* MoAsBr (No. 160), at p = 1 GPa: PBE+D3(BJ) relative volume variation -1.759 %
* lanthanum chromite (No. 167): PW91 net spin moment 0.0 Bohr magnetons per atom